Ge<sub>8</sub>SSe<sub>2</sub>Te<sub>5</sub> (Pm, monoclinic), germanium-site antimony (site 8 of 8), 1/16 substitution by HSE06 → theoretical largest energy gap near the Fermi level 0.515 eV, theoretical E<sub>LUMO</sub> − E<sub>HOMO</sub> 0.000 eV
Li<sub>2</sub>RaSnSe<sub>4</sub> (I-42m, tetragonal), (100)-oriented surface, 10.7 Å thick layer by HSE06 → ionization potential (IP) 6.52 eV
CdO, (10-10) film, about 13 Å thick, with Te for the outermost O by r2SCAN → density of states within about 0.2 eV of the Fermi energy 0.109 states/eV per atom
LaYFe<sub>2</sub>CGe<sub>2</sub> (Cm, monoclinic), (010)-oriented surface, 4.0 Å thick layer by PBEsol → surface energy σ 1.85 J/m^2
SrAuZnGa2 (I-4m2), neutral Ga vacancy, 25-atom cell, from the pure elements by HSE06 (remark: doubtful: it includes the strain energy of another functional's geometry) → E<sub>f</sub> 1.06 eV
TaWS<sub>3</sub>Se (Pm, monoclinic), 2D slab, number of layers: 3 by HSE06+D3(BJ) → theoretical band gap 0.00 eV
PbB2Se4 (I422), Bi substituting for Se, 1 in 16 by LDA (remark: doubtful: the moment doesn't fit the electron count, so bands are partly filled on this k-mesh) → net magnetic moment of the simulation cell (spin only) 0.773 μB, largest on-site spin moment 0.191 μB
SrSeO4 (Cmcm), (001) surface, 11.3 Å film by HSE06 → electron affinity 2.54 eV
Cu<sub>2</sub>ZnSnSeSTe<sub>2</sub> (Cm, monoclinic) by HSE06 → theoretical band gap 0.35 eV
FeCo6Ga5 (Cmmm), (010) surface, 6.0 Å film by PBEsol → theoretical band gap 0.00 eV
Ca2SnTe3 (Immm) by PET-OMat-S (machine-learned potential) → E<sub>f</sub> -1.19 eV/atom
CaPt<sub>2</sub>GeSi (P4/nmm, tetragonal), (100)-oriented surface, 8.5 Å thick layer by r2SCAN → vacuum work function 4.21 eV
Ti<sub>2</sub>Au<sub>2</sub>C (R-3m, rhombohedral), (10-11)-oriented surface, 10.5 Å thick layer by r2SCAN → vacuum work function 3.78 eV
Sc4TiO4Se4 (C2/m), (100) surface, 13.1 Å film by vdW-DF-C09 (remark: doubtful) → vacuum work function 3.96 eV
Ti<sub>2</sub>Si (I4/mcm, tetragonal), (100)-oriented surface, 9.1 Å thick layer by HSE12s → vacuum work function 2.80 eV
MgLaNiAl (Cmc2<sub>1</sub>, orthorhombic), (110)-oriented surface, 4.0 Å thick layer by HISS+SOC → theoretical band gap 0.00 eV
Co<sub>2</sub>Zr<sub>3</sub>Si<sub>4</sub> (C2/m, monoclinic), zirconium-site scandium (13-fold site), 1/9 substitution by optB88-vdW (remark: doubtful: it includes the strain energy of another functional's geometry) → substitution energy E<sub>sub</sub> -0.10 eV
Pt<sub>2</sub>S<sub>2</sub>SeTe (Cm, monoclinic), platinum-site chromium (next to 1 S, 2 Se and 3 Te), 1/12 substitution by r2SCAN+rVV10 → density of states within about 0.4 eV of the Fermi energy 0.167 states/eV per atom, spin polarization ratio near the Fermi energy 4.57 %, net magnetic moment of the simulation cell (spin only) 2.946 μB, largest on-site spin moment 2.931 μB
Y<sub>5</sub>Ge<sub>3</sub> (P6<sub>3</sub>/mcm, hexagonal) by r2SCAN+SOC → density of states within about 0.4 eV of the Fermi energy 0.528 states/eV per atom
LiNbO3-type zinc metastannate, tin-site manganese, 1/8 substitution by LDA+U → net magnetic moment of the simulation cell (spin only) 3 μB, largest on-site spin moment 3.058 μB
Sc<sub>3</sub>PdAg<sub>3</sub>O<sub>8</sub> (C2/m, monoclinic), neutral scandium vacancy (site 2 of 2), 30-site supercell, all Δμ = 0 relative to the elemental phases by OFR2 (remark: doubtful: it includes the strain energy of another functional's geometry) → E<sub>f</sub> 11.85 eV
CuSnBiTe<sub>3</sub> (P2<sub>1</sub>/m, monoclinic), (100)-oriented surface, 9.0 Å thick layer by HSE06 → density of states within about 0.2 eV of the Fermi energy 0.124 states/eV per atom
Zr2PtNi2 (P4/mbm), Au substituting for Pt, 1 in 6 by HSE06 → substitution energy E<sub>sub</sub> 0.92 eV
ZnGaSnSb<sub>3</sub> (Imm2, orthorhombic) by SevenNet-0 (machine-learned potential) → Voigt–Reuss–Hill shear modulus 10.11 GPa, Hill Young's modulus E<sub>H</sub> 28.02 GPa, ν<sub>H</sub> 0.386, longitudinal wave velocity of the polycrystalline aggregate 3.189 km/s, aggregate shear-wave velocity V<sub>S</sub> 1.374 km/s, Θ<sub>D</sub> (elastic) 145.6 K
Ga<sub>7</sub>AlTe<sub>4</sub>Se<sub>4</sub> (P3m1, trigonal), gallium-site silicon (site 5 of 7), 1/21 substitution by r2SCAN+D3(BJ) → substitution energy E<sub>sub</sub> 1.61 eV
GaAl<sub>7</sub>P<sub>4</sub>As<sub>4</sub> (P1, triclinic), neutral oxygen at an interstitial site, simulation box of 32 atoms by PBEsol → theoretical largest energy gap near the Fermi level 1.193 eV, theoretical E<sub>LUMO</sub> − E<sub>HOMO</sub> 1.193 eV
Sn<sub>3</sub>Ge<sub>2</sub>S<sub>5</sub>Se<sub>5</sub> (Cm, monoclinic) by SevenNet-l3i5+D3(BJ) (machine-learned potential) → Voigt–Reuss–Hill shear modulus 15.97 GPa, Hill Young's modulus E<sub>H</sub> 40.57 GPa, ν<sub>H</sub> 0.270
Ti<sub>3</sub>Fe<sub>2</sub>Ga (P4/mmm, tetragonal), (110)-oriented surface, 4.1 Å thick layer by SevenNet-0 (machine-learned potential) → surface energy σ 1.72 J/m^2
PtPd<sub>14</sub>Bi (Amm2, orthorhombic), neutral platinum-on-palladium antisite defect (site 2 of 7), simulation box of 32 atoms by MS0 → density of states within about 0.4 eV of the Fermi energy 1.413 states/eV per atom
Sc<sub>2</sub>PdGa<sub>3</sub> (P6<sub>3</sub>/mmc, hexagonal) by GAM → density of states within about 0.4 eV of the Fermi energy 0.776 states/eV per atom
Y5InAl4 (P4/mmm), neutral Y vacancy (site 1 of 3), 40-atom cell, from the pure elements by HSE06 (remark: doubtful: it includes the strain energy of another functional's geometry) → E<sub>f</sub> 1.88 eV
Ti<sub>2</sub>V<sub>3</sub>Fe (R-3m, rhombohedral), titanium-site tungsten, 1/8 substitution by optB88-vdW → density of states within about 0.4 eV of the Fermi energy 0.882 states/eV per atom